DFT results

Crystal  Symmetry  System  Method  Remark  Result
rs-GaN with 4.17 cation% Li and 8.33 cation% Si  -  fully relaxed Ga₄₂Si₄Li₂N₄₈ supercell, one special quasi-random structure  r2SCAN+rVV10  -  effective coordination number around Ga 5.8; mean Ga bond length 2.094 Å; effective coordination number around Li 6.0; mean Li bond length 2.201 Å; effective coordination number around Si 5.6; mean Si bond length 1.924 Å
amorphous In-Zn mixed oxide with a molar In-to-Zn ratio of 1:1  -  O atom (bonded to 2 In and 2 Zn; 3.54 Å from the defect) at an O vacancy (charge 0; the missing O was bonded to 1 In and 2 Zn; nearest metals Zn at 1.4 Å, Zn at 1.7 Å, In at 1.9 Å, Zn at 3.4 Å and Zn at 3.5 Å)  r2SCAN  such values missed their lab check; a learned potential made the glass  ¹⁷O C_Q 2.65 MHz; quadrupolar asymmetry 0.89
amorphous Ga-Zn mixed oxide with a molar Ga-to-Zn ratio of 1:1  -  Zn atom (neighbours O at 1.90, 1.95 and 2.05 Å; nearest metal Zn at 2.85 Å; 2.08 Å from the defect) with the most spin in its sphere at an O vacancy holding one H (charge 0; as H on metal; the missing O was bonded to 1 Ga and 2 Zn; nearest metals Ga at 1.7 Å, Zn at 2.0 Å, Zn at 2.1 Å, Ga at 2.9 Å and Zn at 3.3 Å)  LAK on r2SCAN geometries  a learned potential made the glass; it may ionize in a larger cell; this form is never the stable one in HSE06  atomic s spin population ρ_s in the PAW sphere 0.121 electrons; p component of the local spin magnetization in the PAW sphere 0.079 electrons; local d spin magnetization in the PAW sphere -0.012 electrons
Zn in place of one Si atom 5.1 Å below the Si/Ti-terminated Ti5Si3(0001) surface  -  -  rev-vdW-DF2  this method missed its lab check on pure metals  substitution energy of Zn for Si relative to bulk Zn and bulk Si 1.79 eV
zinc blende BAs  -  silicon–hydrogen complex (Si_{B}–Hᵢ), charge 0, C3v symmetry, local vibrational mode: the 3rd highest of 4, mostly of atoms other than the defect's H, 2-fold degenerate, in a phonon gap  PBEsol at r2SCAN's lattice  its lab check passed, but had no case like this  harmonic frequency calculated in the 64-atom host supercell with one k-point 500 1/cm
bixbyite In2O3  Ia-3  C on O's site next to Mo on In's site, in its lowest form at each charge  HSE06  not checked against measurements  minimum principal component of the elastic dipole tensor, charge state +1, Fermi level at the valence band maximum (positive for expansion) -3.8 eV; intermediate principal value of the elastic dipole tensor (positive = expansive) for charge state +1, Fermi level at the VBM -2.2 eV; P_1 in the +1 charge state for E_F = E_v (elastic dipole principal values ordered P_1 ≥ P_2 ≥ P_3, positive for dilatation of the crystal) 0.0 eV
cassiterite (SnO2)  -  substitutional Re impurity at the Sn site, spin magnetic moments of 2 and 3 μB in charge states +1 and 0, respectively  DD-r2SCAN  such values missed their lab check  classical (Franck-Condon) emission energy for radiative electron capture at charge +1 0.18 eV; E_opt (vertical), electron photoionization to the conduction band from charge 0 2.09 eV; vertical luminescence energy for valence-band hole capture, initial defect charge 0 1.90 eV; vertical photoionization energy for hole emission from charge state +1 3.81 eV
amorphous In-Ga mixed oxide with a molar In-to-Ga ratio of 1:5  -  O atom (of a hydroxyl; neighbours Ga at 1.96 Å (which has 5 O), In at 2.15 Å (6 O); H at 0.995 Å; 1.0 Å from the defect) at interstitial H (charge +1; as a hydroxyl; nearest metals Ga at 2.4 Å, Ga at 2.5 Å, In at 2.5 Å, Ga at 2.8 Å and Ga at 2.9 Å), 1 eV smearing, energy calibration from the experimental ZnO peak position  r2SCAN with half a core hole  not checked against measurements; a learned potential made the glass  O K-edge σ_abs at peak 1 of 2 0.94 Mb; peak absorption cross section at the oxygen K edge (2nd peak out of 2) 1.44 Mb
4H-SiC  -  substitutional cadmium on the silicon site (Cd_{Si}), 4H, Si(h) site, charge state +1, 3 unpaired electrons, free-carrier scattering neglected, directionally averaged  r2SCAN + T-matrix and Boltzmann transport  this method missed its lab check on dopants that give free carriers; the defect's scattering is probably a little low; leaves out scattering by the defect's spin or reorientation  defect concentration for a 10% reduction in lattice thermal conductivity at 300 K 1.5e+18 cm^-3; defect concentration for a 50% reduction in lattice thermal conductivity at 300 K 4.4e+19 cm^-3
the reaction CH3OH* → CH3O* + H* on Mo(110) precovered with 7.1 CO per nm²  -  1.12 nm² cell  r2SCAN+rVV10//rev-vdW-DF2  not checked against measurements  reaction energy with each species adsorbed separately -1.22 eV
α-quartz SiO₂(10-10) with a vicinal silanol density of 7.6 nm⁻²  -  band of the Si-O stretch of OH bonded to Si (mixed with the motion of the slab's own bonds; the highest in wavenumber of 3 such; one mode per cell) at the reacting site after the step O-H* + HfCl4 → O-HfCl3* + HCl, 1.3 nm² supercell  rev-vdW-DF2  such values missed their lab check in r2SCAN+rVV10; the product may have lower forms  harmonic vibrational wavenumber ν̃ 955 1/cm
monoclinic ZrO2  P21/c  Se on O's site, on the O site with 3 Zr neighbours at a mean 2.09 Å, net spin 1 μB at charge +3 and 0 μB at charge +2  HISS  it has rearranged away from the named sites; one charge is never the lowest (negative U); this method missed its lab check  (3+/2+) level relative to the valence band maximum 1.80 eV; (3+/2+) level's depth below the conduction band minimum 4.33 eV
complex formed between IrCl(CO)₃ and SiCl₃ prior to the gas-phase abstraction yielding Ir(CO)₃ and SiCl₄  -  in the doublet electronic state  ωB97M-V//ωB97X-D3(BJ)  not checked against measurements; strong spin-orbit coupling is left out  ΔH(298 K) relative to separated reactants -167.6 kJ mol⁻¹
stack of α-In2Se3-type Ga2Se3 (fourfold side up), α-In2Se3-type Ga2Se3 (fourfold side down) and α-In2Se3-type Ga2Se3 (fourfold side down) (bottom to top) in AcBbA BaAcB AbBcA stacking  -  registry given bottom first, anions in caps  rev-vdW-DF2  not checked against measurements; rough, as the gap is nearly or fully closed; sensitive to the choice of valence shells  interlayer binding energy per interface 16.27 meV/Å^2
Au  Fm-3m  Pt on Au's site at the coherent twin boundary on (111)  r2SCAN (VASP)  -  platinum Bader net charge at the nearest site to the fault plane -0.1 e; distance from Pt on the site closest to the fault plane to its nearest Au neighbor 2.896 Å; distance of the Pt atom from its nominal position when occupying the site nearest the fault plane 0.00 Å; Q_Bader(Pt), far from the fault -0.1 e; distance from Pt to its nearest Au neighbor in the bulk-like region far from the fault 2.895 Å; distance of the Pt atom from its ideal site in the bulk-like region far from the fault 0.00 Å
adsorbed Sb cluster of size n = 5 on Al(111)  -  best structure from the search, no reaction with the substrate  RPBE  the same calculation in r2SCAN+rVV10 missed its lab check  average adatom–adatom binding energy per atom of the cluster, isolated-adatom reference (positive = attractive) -0.24 eV; reaction energy for cluster(N) → cluster(N−1) + isolated adatom, all adsorbed -0.31 eV; E_b = (E_slab + n E_atom − E_cluster/slab)/n 2.60 eV; fragmentation energy into adsorbed clusters of 3 and 2 atoms -0.33 eV
hexagonal La₂O₃  -  substitutional scandium on the lanthanum site (Sc_{La}), charge -1, spin 1/2, about Cs symmetry, nucleus: Sc with 4 O at 2.00 to 2.02 Å, part of the defect, 3.52 Å from the atom with the most spin  DD-PBE0 on HSE06 geometries  transition-metal guests' couplings missed their lab check; the cell is far too small for this state  isotropic ⁴⁵Sc hyperfine coupling constant A_iso 11.8 MHz; b(⁴⁵Sc) (where A_∥ = a + 2b) -0.52 MHz
the aqueous oxidation of the Si-H bond of SiF3-H by H2O2 with NH3  -  3 further explicit waters, etchant at 1 mol/L, its parts already together, multistep oxidation  PBE0-D3(BJ)/SMD//B3LYP-D4  this method missed its lab check  Gibbs energy change from the separated reactants to the first intermediate (adduct) at 25 °C -15.5 kJ mol⁻¹; Gibbs free energy of TS2 (Si–O bond formation) relative to the separated reactants at 25 °C 1.0 kJ mol⁻¹; relative free energy at 25 °C of the adduct formed as the second intermediate, with the sum of the isolated reactants set to zero -3.0 kJ mol⁻¹; Gibbs energy of the third transition state relative to the separated reactants (H-O forms, Si-H breaks, O-O breaks and H transfer, 25 °C) 42.3 kJ/mol; G(product complex) − G(separated reactants) at 25 °C -476.8 kJ mol⁻¹
2H-WSe2  P63/mmc  interstitial H, net spin 0 μB at charge +1 and 1 μB at charge 0  r2SCAN  from an extrapolated curve; such barriers missed their lab check, and real ones can be far lower  classical activation energy for electron capture at charge +1, from the CC diagram 0.01 eV
ZB GaAs  -  gallium–hydrogen complex (Ga_{As}–Hᵢ), charge 0, spin 1/2, about Cs symmetry, nucleus: As with 4 Ga at 2.44 to 2.47 Å, 3.95 Å from the atom with the most spin, mean of 2 alike  DD-PBE0 on HSE06 geometries  rough, as it's sensitive to the k-mesh  eQV_zz/h at the ⁷⁵As nucleus -7.05 MHz
Co_Ni at the Σ7 (321)[-111] STGB in CsCl-type NiAl  -  boundary loaded with 1.09 solute atoms per nm²  LDA + Landauer transport  the same calculation in r2SCAN missed its lab check on pure metals' clean boundaries; what a magnetic solute adds depends strongly on the functional; the functionals differ on the solute's moment; may not be converged; its magnetic state is unsure  spin-up specific resistance 1.51 fΩ m²; specific resistance for spin-down electrons 1.51 fΩ m²
alpha-Al2O3  R-3c  Ca on Al's site next to interstitial Cu, charge +2, spin 1, about C1 symmetry, nucleus: O with 4 Al at 1.90 to 2.13 Å and 1 Cu at 1.92 Å, 1.92 Å from the atom with the most spin  HSE06  -  ¹⁷O principal hyperfine coupling constant (smallest in magnitude) -4.48 MHz; ¹⁷O A-tensor eigenvalue of intermediate magnitude -4.59 MHz; largest-magnitude principal value of the ¹⁷O hyperfine tensor -49.8 MHz; core-polarization contribution to the ¹⁷O isotropic hyperfine coupling constant 11.9 MHz
As_Si substitutional defect near the interface of HfO₂/SiO₂-capped Si₀.₇₅Ge₀.₂₅(001) strained to Si  -  3.1 Å from interface 1 into the Si₀.₇₅Ge₀.₂₅, whose upper (001) face abuts SiO₂  HISS  one site in one model; shallow levels aren't counted  charge state with the lowest formation energy at every Fermi level in the Si₀.₇₅Ge₀.₂₅ gap 1 e
clean Si(001)-2×1 with −3.0% in-plane biaxial strain  -  reaction Bi (adatom) + Si (top layer) → Bi (top layer) + Si (adatom) (incorporation of an adatom), surface cell area 2.22 nm²  r2SCAN+rVV10  -  ⟨r⟩ of the Bi–host bonds with Bi in the adatom position 2.67 Å; average Bi–host bond length for Bi in the top layer 2.69 Å
amorphous InGaZnO₄ surface carrying 6.9 × 10¹⁴ OH/cm²  -  band of the O-H stretch of OH bonded to Ga (one mode per cell) at the reacting site before the step O-H* + SiMe3(NMe2) → O-SiMe3* + HNMe2, 1.2 nm² supercell  rev-vdW-DF2  one small patch, and a learned potential made the glass  mean bond length ⟨r⟩ of the stretching bonds 0.973 Å
amorphous In-Zn mixed oxide with a molar In-to-Zn ratio of 5:1  -  H atom (of a hydroxyl; nearest O at 0.971 and 2.45 Å; its O has In at 2.24 Å (which has 6 O), In at 2.37 Å (6 O), In at 2.46 Å (6 O)) at interstitial H (charge +1; as a hydroxyl; nearest metals In at 2.7 Å, Zn at 2.7 Å, In at 2.8 Å, In at 2.9 Å and In at 3.2 Å)  r2SCAN  such values missed their lab check, which had only other elements; a learned potential made the glass; includes a lasting rearrangement of the glass  NQCC C_Q for ²H 0.291 MHz; quadrupolar asymmetry 0.02
Zn atom inserted into amorphous Zn₂SiO₄  -  +2 charge state, average over supercells  DD-PBE0 on r2SCAN geometries  not checked against measurements; a learned potential made the glass  energy barrier to migrate 10 Å from the most stable site 2.03 eV
indium phosphide InP  F-43m  substitutional C on the P site at the In-core 30° Shockley partial, Burgers vector 1/6⟨112⟩, line along ⟨110⟩, glide plane (111), core structure: glide set, with its core atoms paired along the line, one defect per 16.7 Å of line  r2SCAN  this method missed its lab check in Si; includes the potential of a charged line, which depends on the cell  E_b to the dislocation, attraction positive, E_F − E_VBM = 65% of E_g, q = +1 at the core and -1 in the bulk 0.48 eV; binding energy to the dislocation in charge state -1 (positive = attractive) 0.04 eV
SiHI₃(ads) → SiHI₂(ads) + I(ads) on Ni-terminated δ-Ni₂Si(100) (axes b < a < c), Si-precovered at 15.3 nm⁻²  -  1.05 nm² surface supercell  harmonic transition-state theory on RPBE//rev-vdW-DF2  -  300 °C reverse rate constant per site at unit coverages, log10(k/s⁻¹) 2.0; log10 of the reactive sticking coefficient at 300 °C -10.8
amorphous Ga-Zn mixed oxide with a molar Ga-to-Zn ratio of 5:1  -  O atom (bonded to 3 Ga; 2.43 Å from the defect) at an O vacancy holding two H (charge 0; as two H on metals; the missing O was bonded to 3 Ga; nearest metals Ga at 1.7 Å, Ga at 1.9 Å, Ga at 2.3 Å, Ga at 3.3 Å and Ga at 3.4 Å)  LAK on r2SCAN geometries  such values missed their lab check; a learned potential made the glass  ¹⁷O C_Q 5.90 MHz
ZnO(10-10) (wurtzite), fluorinated, 11.9 F per square nanometre  -  surface Zn atom (bonded to 2 F and O, and to C of the adsorbate; 1.2 Å below the adsorbate-free surface's top heavy atom) beside reacted AlMe2Cl (split into C2H6Al (on F, O and Zn) and Cl (on Zn)), surface coverage 0.75 nm⁻²  r2SCAN+rVV10  the surface is metastable, as it has a lower form; other products may be lower  smallest bond length d(Zn–F) 1.96 Å; d_max(Zn–F) 1.98 Å; internuclear distance of the zinc-oxygen bond 2.08 Å; Zn(surface)-C(adsorbate) bond distance 2.15 Å
Au at the Cu(111)/TaN(0001) coincidence interface with Ta-terminated WC-type TaN  -  Γ = 1/0.66 atoms/nm², 4:3 interface supercell, twisted by 30°, TaN lattice strained -0.6% and -0.6%  RPBE  the same calculation in r2SCAN missed its lab check; an idealized interface, with no sites tried inside the TaN; the conductor would break within itself first  Rice-Wang strengthening energy per solute atom (positive = strengthening, negative = embrittling), solute remaining on the TaN surface -1.16 eV